Q: What does optB88-vdW give for scandium lithium oxide (ScLiO2) (space group P63/mmc, #194)?
A: The E_form is -3.20 eV per atom.